At the HSE06 level, orthorhombic magnesium vanadium oxide MgV<sub>2</sub>O<sub>6</sub> [Pnma] shows a calculated minimum direct band gap of 3.53 eV.

According to r2SCAN, cubic scandium mercury oxide Sc<sub>3</sub>HgO [Pm-3m] has an enthalpy of formation of -1.63 eV per atom.

According to r2SCAN+rVV10, monoclinic Ag<sub>2</sub>In<sub>2</sub>SiSe<sub>6</sub> [Cc] has a crystallographic density D<sub>x</sub> of 5.57 g/cm3, an energy above the lowest-energy combination of other phases of -19 meV atom⁻¹ and a cohesive energy of 3.48 eV per atom. Measurements on it find a density of 5.5941 g/cm³ (monoclinic, calculated from X-ray cell).

According to r2SCAN, tetragonal intermetallic Mn<sub>2</sub>Ga<sub>5</sub> [P4/mbm] has a bulk modulus B of 83 GPa.